Calculations on gaseous Ir(CO)2 (name: dicarbonyliridium) with ωB97M-V//ωB97X-D3(BJ) yield an iridium 5d content of the orbital vacated by vertical electron removal of 50 %, an iridium 6s content of the orbital vacated by vertical electron removal of 46 % and an rms radius of the orbital vacated by ionization without geometry relaxation of 1.5 Å.
With ωB97M-V//ωB97X-D3(BJ), we obtain for gaseous Ir(dmae) (name: (2-dimethylaminoethoxo)iridium) an iridium 5d content of the orbital vacated by vertical electron removal of 79 %, an oxygen 2p content of the orbital vacated by vertical electron removal of 15 % and an rms radius of the orbital vacated by ionization without geometry relaxation of 1.4 Å.
Calculations on gaseous Ir(Me-amd)(CO) (name: carbonyl(N,N'-dimethylacetamidinato)iridium) with ωB97M-V//ωB97X-D3(BJ) yield an iridium 5d content of the orbital vacated by vertical electron removal of 61 %, a nitrogen 2p content of the orbital vacated by vertical electron removal of 31 % and an rms radius of the orbital vacated by ionization without geometry relaxation of 1.6 Å.
Calculations on gaseous IrBr3 (name: iridium tribromide) with ωB97M-V//ωB97X-D3(BJ) yield an iridium 5d content of the orbital vacated by vertical electron removal of 64 %, a bromine 4p content of the orbital vacated by vertical electron removal of 36 % and an rms radius of the orbital vacated by ionization without geometry relaxation of 1.7 Å.
Calculations on gaseous IrCp(PMe3) (name: (cyclopentadienyl)(trimethylphosphine)iridium) with ωB97M-V//ωB97X-D3(BJ) yield an iridium 5d content of the orbital vacated by vertical electron removal of 36 %, a carbon 2p content of the orbital vacated by vertical electron removal of 29 %, an iridium 6s content of the orbital vacated by vertical electron removal of 25 %, a weight of the vertical-ionisation hole orbital outside the span of the occupied free-atom shells of 6 % and an rms radius of the orbital vacated by ionization without geometry relaxation of 1.9 Å.
With ωB97M-V//ωB97X-D3(BJ), we obtain for gaseous Ir(thd)(CO) (name: carbonyl(2,2,6,6-tetramethyl-3,5-heptanedionato)iridium) an iridium 5d content of the orbital vacated by vertical electron removal of 76 %, an iridium 6s content of the orbital vacated by vertical electron removal of 21 % and an rms radius of the orbital vacated by ionization without geometry relaxation of 1.3 Å.
Calculations on gaseous IrMeCl (name: chloro(methyl)iridium) with ωB97M-V//ωB97X-D3(BJ) (remark: a ground state's spin is unsure; not a one-electron transition, so may not be a spectrum's first strong band) yield an iridium 5d content of the orbital vacated by vertical electron removal of 84 %, a chlorine 3p content of the orbital vacated by vertical electron removal of 15 % and an rms radius of the orbital vacated by ionization without geometry relaxation of 1.4 Å.
With ωB97M-V//ωB97X-D3(BJ), we obtain for gaseous Ir(C2H4)(CO) (name: carbonyl(ethylene)iridium) an iridium 5d content of the orbital vacated by vertical electron removal of 55 %, an iridium 6s content of the orbital vacated by vertical electron removal of 36 %, a carbon 2p content of the orbital vacated by vertical electron removal of 6 % and an rms radius of the orbital vacated by ionization without geometry relaxation of 1.5 Å.
With ωB97M-V//ωB97X-D3(BJ), we obtain for gaseous Ir(SiH3)(CO)4 (name: tetracarbonyl(silyl)iridium) an iridium 5d content of the orbital vacated by vertical electron removal of 47 %, a carbon 2p content of the orbital vacated by vertical electron removal of 19 %, an oxygen 2p content of the orbital vacated by vertical electron removal of 15 %, a carbon 2s content of the orbital vacated by vertical electron removal of 12 %, a weight of the vertical-ionisation hole orbital outside the span of the occupied free-atom shells of 5 % and an rms radius of the orbital vacated by ionization without geometry relaxation of 1.8 Å.
With ωB97M-V//ωB97X-D3(BJ), we obtain for gaseous IrI (name: iridium monoiodide) an iridium 5d content of the orbital vacated by vertical electron removal of 83 %, an iodine 5p content of the orbital vacated by vertical electron removal of 16 % and an rms radius of the orbital vacated by ionization without geometry relaxation of 1.5 Å.
With ωB97M-V//ωB97X-D3(BJ), we obtain for gaseous IrO(OH)2 (name: dihydroxooxoiridium) an iridium 5d content of the orbital vacated by vertical electron removal of 55 %, an oxygen 2p content of the orbital vacated by vertical electron removal of 43 % and an rms radius of the orbital vacated by ionization without geometry relaxation of 1.3 Å.
With ωB97M-V//ωB97X-D3(BJ), we obtain for gaseous IrOI (name: iodooxoiridium) (remark: a ground state's spin is unsure; spin-contaminated) an iridium 5d content of the orbital vacated by vertical electron removal of 43 %, an iridium 6s content of the orbital vacated by vertical electron removal of 29 %, an oxygen 2p content of the orbital vacated by vertical electron removal of 25 % and an rms radius of the orbital vacated by ionization without geometry relaxation of 1.5 Å.